DFT results

We ran r²SCAN on an Al dopant on a Zn site (Al_Zn) in LaPt2ZnSi in #129 (25% Al) and found that its lattice parameter along the a axis is 4.258 angstrom, its lattice parameter c is 10.38 angstrom, its mean dopant–neighbour distance over the 4 closest atoms is 2.573 angstrom and its relative change in volume per atom is 0.035 %.